DFT results

Calculations on the reaction RuF3* → RuF2* + F* on Ru(0001) with optB88-vdW//rev-vdW-DF2 (remark: the same calculation in rev-vdW-DF2 missed its lab check) yield an activation barrier from the adsorbed reactant of 0.44 eV.
With rev-vdW-DF2, we obtain for the reaction Sc(C2H5)Br2* → Sc(C2H4)Br2* + H* on Al/Sc-terminated Al3Sc(111) (remark: this method missed its lab check; the barrier may be too low, as DFT didn't follow the whole path) an activation barrier from the adsorbed reactant of 0.78 eV.
With RPBE//rev-vdW-DF2, we obtain for the elementary step SiCl(CH3)3* + * → Si(CH3)3* + Cl* on Ni(111) (remark: the reactant is unbound in this method, so this means little) an activation barrier from the adsorbed reactant of 1.06 eV.
Calculations on the reaction CH3CHCH3* → CH3CCH3* + H* on Si-terminated C54-TiSi2(111) with rev-vdW-DF2 (remark: this method missed its lab check) yield an activation barrier from the adsorbed reactant of 0.92 eV.
Calculations on Mo(HF)(NH)F* → Mo(NH)F* + HF* on the Mo/N-terminated β-Mo2N(001) surface with rev-vdW-DF2 (remark: this method missed its lab check) yield an activation barrier from the adsorbed reactant of 0.27 eV.
With rev-vdW-DF2, we obtain for SiCl3CH2CHCH2* ⟶ SiCl2CH2CHCH2* + Cl* at the Ni-terminated (100) facet of δ-phase Ni2Si (lattice constants b < a < c) (remark: this method missed its lab check) an activation barrier from the adsorbed reactant of 0.35 eV and an energy of the transition state relative to the gas-phase reactant of -1.40 eV.
Calculations on Ta((CH3)3CNH2)(NH)* → Ta(NH)* + (CH3)3CNH2* on the N-terminated ε-TaN(10-11) surface with RPBE//rev-vdW-DF2 (remark: the barrier may be far too high, as the path may not begin at the reactant's lowest pose) yield an activation barrier from the adsorbed reactant of 1.34 eV.
Calculations on W(CH3)* → W(CH2)* + H* on the Si-terminated tetragonal WSi2(112) surface with optB88-vdW//rev-vdW-DF2 (remark: the same calculation in rev-vdW-DF2 missed its lab check; the barrier may be too low, as DFT didn't follow the whole path) yield an activation barrier from the adsorbed reactant of 0.78 eV.
With RPBE//rev-vdW-DF2, we obtain for the reaction cyclo[CH2CHCHCHCHCH]* → C6H6* + H* on Si-terminated TiSi(210) (axes b < c < a) an activation barrier from the adsorbed reactant of 0.14 eV.
Calculations on the fragmentation of adsorbed SiH3SiH2 into SiH3 and SiH2 adspecies on Si-terminated t-MoSi2(112) with optB88-vdW//rev-vdW-DF2 (remark: the same calculation in rev-vdW-DF2 missed its lab check) yield an activation barrier from the adsorbed reactant of 0.65 eV.
Calculations on SiCl3OCH(CH2N(CH3)2)(CH3)* → SiCl2OCH(CH2N(CH3)2)(CH3)* + Cl* on the Ni/Si-terminated NiSi(111) surface with rev-vdW-DF2 (remark: this method missed its lab check; it probably has a faster way to split) yield an activation barrier from the adsorbed reactant of 0.96 eV and an energy of the transition state relative to the gas-phase reactant of -0.53 eV.
With optB88-vdW//rev-vdW-DF2, we obtain for the reaction CH2C* → CHC* + H* on Al-terminated Al3Ta(110) (remark: the same calculation in rev-vdW-DF2 missed its lab check) an activation barrier from the adsorbed reactant of 1.30 eV.
With rev-vdW-DF2, we obtain for the reaction AlH3(N(CH3)3)* → AlH2(N(CH3)3)* + H* on Al/Ni-terminated NiAl(110) precovered with 12.8 Al per nm² (slab area 0.94 × 10⁻¹⁴ cm² per cell) (remark: this method missed its lab check on clean surfaces' barriers) an activation barrier from the adsorbed reactant of 0.09 eV, an energy of the transition state relative to the gas-phase reactant of -0.98 eV and an energy of the transition state less that on the clean surface, both relative to the gas of 0.86 eV.
Calculations on the reaction Rh(C2H4)2(Cp)* → Rh(C2H4)(Cp)* + C2H4* on Rh(111) precovered with 3.8 NH per nm² (slab area 1.57 × 10⁻¹⁴ cm² per cell) with optB88-vdW//rev-vdW-DF2 (remark: the same calculation in rev-vdW-DF2 missed its lab check on clean surfaces' barriers; only an estimate, as no saddle converged) yield an activation barrier from the adsorbed reactant of 1.07 eV and an energy of the transition state less that on the clean surface, both relative to the gas of 0.01 eV.
Calculations on the reaction Pt(MeCp)* → Pt(cyclo[C(CH2)CHCHCHCH])* + H* on Si-terminated PtSi(011) (axes b < a < c) with r2SCAN+rVV10//rev-vdW-DF2 (remark: the same calculation in rev-vdW-DF2 missed its lab check) yield an activation barrier from the adsorbed reactant of 0.58 eV.
With optB88-vdW//rev-vdW-DF2, we obtain for the reaction SiCl2(CH3)2* → SiCl2CH3* + CH3* on Ir(111) (remark: the same calculation in rev-vdW-DF2 missed its lab check; a lower path, on which other bonds change too, may exist; further bonds break past the saddle) an activation barrier from the adsorbed reactant of 1.23 eV and an energy of the transition state relative to the gas-phase reactant of 0.57 eV.
With RPBE//rev-vdW-DF2, we obtain for the reaction CH2CH2I* → CH2ICH* + H* on Mo(110) (remark: a reactant or product has no intact minimum) an activation barrier from the adsorbed reactant of 0.56 eV.
With rev-vdW-DF2, we obtain for the reaction CNH* → NH* + C* on Al/Co-terminated CoAl(110) (remark: this method missed its lab check) an activation barrier from the adsorbed reactant of 1.13 eV.
With r2SCAN+rVV10//rev-vdW-DF2, we obtain for Ir(CO)2* → Ir(CO)* + CO* over the Si-terminated (011) facet of IrSi (b < a < c) (remark: the same calculation in rev-vdW-DF2 missed its lab check; the barrier may be too low, as DFT didn't follow the whole path) an activation barrier from the adsorbed reactant of 1.43 eV.
With rev-vdW-DF2, we obtain for SiBr2* → SiBr* + Br* on the Si-terminated Mo3Si(110) surface (remark: this method missed its lab check) an activation barrier from the adsorbed reactant of 0.26 eV and an energy of the transition state relative to the gas-phase reactant of -2.26 eV.
Calculations on the reaction Ti(N(CH3)2)(NH)* → Ti(N(CH3)2)N* + H* on N/Ti-terminated TiN(100) with r2SCAN+rVV10//rev-vdW-DF2 (remark: the same calculation in rev-vdW-DF2 missed its lab check; the barrier may be too low, as DFT didn't follow the whole path) yield an activation barrier from the adsorbed reactant of 1.01 eV.
With rev-vdW-DF2, we obtain for CH3CCH* → CH3CC* + H* on the Al-terminated Al3Ti(110) surface (remark: this method missed its lab check) an activation barrier from the adsorbed reactant of 0.95 eV and an energy of the transition state relative to the gas-phase reactant of -1.12 eV.
With RPBE//rev-vdW-DF2, we obtain for AlH2F* → AlHF* + H* on the Al-terminated RuAl(100) surface an activation barrier from the adsorbed reactant of 1.02 eV and an energy of the transition state relative to the gas-phase reactant of -0.88 eV.
With optB88-vdW//rev-vdW-DF2, we obtain for surface decomposition of AlI4* to AlI3* + I* on the Al termination of θ-CuAl2(001) (remark: the same calculation in rev-vdW-DF2 missed its lab check; an adsorbate has partly split) an activation barrier from the adsorbed reactant of 0.10 eV.
With rev-vdW-DF2, we obtain for the reaction AlH2* → AlH* + H* on Cu(111) (remark: this method missed its lab check) an activation barrier from the adsorbed reactant of 0.06 eV.
With r2SCAN+rVV10//rev-vdW-DF2, we obtain for Co(CH2CCH2)(CO)* → Co(CH2CCH2)* + CO* on Co(0001) (remark: the same calculation in rev-vdW-DF2 missed its lab check) an activation barrier from the adsorbed reactant of 0.41 eV.